Computed values

## La₄CoBiSb (space group Cmcm)
r²SCAN+rVV10 results
volume: 31 Å³ per atom